Simulation summary

HfF4(100) with one added HfF4 unit, reaction HfCl* + 3 F* → HfF3Cl(g) at the added Hf atom (originally bonded to 6 F), 1.52 nm² cell
functional: RPBE//r2SCAN+rVV10
remark: not checked against measurements
ΔE_des of the etch product: -0.25 eV

rupture of the Si–N bond of Si(OH)₃-NH₂ (a molecular model of silicon nitride) by a water molecule aided by the H₂PO₄⁻ anion under aqueous conditions, 3 additional explicit water molecules, 1 M etchant, associative mechanism
functional: ωB97M-V/SMD//B3LYP-D4
remark: this method missed its lab check
E_elec(RC) rel. to isolated reactants: -55.7 kJ mol⁻¹
electronic energy ΔE of transition state 1 (2 hydrogen transfers and Si–O bond formation) referenced to the free reactants: -36.9 kJ mol⁻¹
ΔEel(separated reactants → intermediate adduct): -87.3 kJ mol⁻¹
Eel(TS2, Si–N cleavage) − Eel(separated reactants): -69.6 kJ mol⁻¹
electronic energy of the product complex relative to the isolated reactants: -119.7 kJ mol⁻¹